Calculated properties

HgInSnO4 (Pmc21) / SCAN / mean density of states in a window of roughly ±0.4 eV centred on EF: 0.143 states/eV per atom